Within anisotropic Eliashberg theory in PBEsol with spin-orbit coupling, face-centered cubic lead (mu star: 0.09) is found to have a superconducting temperature by anisotropic Eliashberg theory with spin-orbit coupling of 7.9 K.